DFT results

HSE06-D3(BJ)//r2SCAN+rVV10 gives the reaction Hf(Me2amd)2* + H(Me2amd)(g) → Hf(Me2amd)3* + H* (on O) (Me2amd = N,N'-dimethylacetamidinate) at a top Hf atom (originally bonded to 6 O) on bare monoclinic HfO2(-111) (1.31 nm² cell) (remark: not checked against measurements; a state may be metastable; crowded by its periodic images; the last uptake includes an O atom's return to its site) a reaction energy of the ligand's uptake of -0.05 eV.

rev-vdW-DF2//r2SCAN+rVV10 gives the reaction In(N2H4)* + N2H4(g) → In(N2H4)2* at a top In atom (originally bonded to 3 O and 3 F) on fluorinated bixbyite In2O3(111), with 3.4 F per nm² (1.78 nm² cell) (remark: not checked against measurements; a state may be metastable) a reaction energy of the ligand's uptake of 0.44 eV.

ωB97M-V//r2SCAN+rVV10 gives the reaction GaI2* + F* + HI(g) → GaI3* + HF(g) at the added Ga atom (originally bonded to 6 F) on GaF₃(011̄2) with a single extra GaF₃ formula unit (2.01 nm² surface cell) (remark: not checked against measurements; a state may be metastable) a reaction energy of the ligand's uptake of 0.04 eV.

ωB97M-V//r2SCAN+rVV10 predicts that the reaction Al(tfac)2* + F* + Htfac(g) → Al(tfac)3* + HF(g) (tfac = trifluoroacetylacetonate) at the added Al atom (originally bonded to 5 F) on (011̄2) face of α-AlF₃ after addition of one AlF₃ formula unit (1.92 nm² surface cell) (remark: not checked against measurements; a state may be metastable) has a reaction energy of the ligand's uptake of -0.27 eV.

rev-vdW-DF2//r2SCAN+rVV10 gives the reaction Ni(PEt3)* + PEt3(g) → Ni(PEt3)2* at the added Ni atom (originally bonded to 4 Cl) on NiCl2(10-14) with one added NiCl2 unit (1.44 nm² cell) (remark: not checked against measurements; another spin state is close in energy) a reaction energy of the ligand's uptake of -1.91 eV.

ωB97M-V//r2SCAN+rVV10 gives the reaction Zn* + Cl* + HI(g) → ZnI* + HCl(g) at a top Zn atom (originally bonded to 4 Cl) on δ-ZnCl2(100) (1.82 nm² cell) (remark: not checked against measurements) a reaction energy of the ligand's uptake of -0.26 eV.

RPBE//r2SCAN+rVV10 gives the reaction Al* + F* + NH3(g) → Al(NH2)* + HF(g) at a top Al atom (originally bonded to 3 O and 3 F) on fluorinated α-Al2O3(0001), with 15.3 F per nm² (1.37 nm² cell) (remark: not checked against measurements) a reaction energy of the ligand's uptake of 0.92 eV.

r2SCAN+rVV10 gives the reaction HfCl3* + F* + SiCl4(g) → HfCl4* + SiFCl3(g) at a top Hf atom (originally bonded to 6 F) on HfF4(-111) (1.78 nm² cell) (remark: not checked against measurements; a state may be metastable) a reaction energy of the ligand's uptake of 0.32 eV.

ωB97M-V//r2SCAN+rVV10 gives the reaction Sc(NH3)* + NH3(g) → Sc(NH3)2* at a top Sc atom (originally bonded to 6 F) on six-coordinated surface site of ScF₃(100) (1.62 nm² surface cell) (remark: not checked against measurements; a state may be metastable) a reaction energy of the ligand's uptake of -0.57 eV.

r2SCAN+rVV10 predicts that the reaction Pd(OH)* + Cl* + H2O(g) → Pd(OH)2* + HCl(g) at a top Pd atom (originally bonded to 4 Cl) on α-PdCl₂(110) (1.55 nm² surface cell) (remark: not checked against measurements) has a reaction energy of the ligand's uptake of 0.76 eV.

RPBE//r2SCAN+rVV10 predicts that the reaction YCl3* + en(g) → YCl3(en)* (en = ethylenediamine) at a top Y atom (originally bonded to 5 O) on bare bixbyite Y₂O₃(111) surface (1.94 nm² surface cell) (remark: not checked against measurements; a state may be metastable) has a reaction energy of the ligand's uptake of -0.24 eV.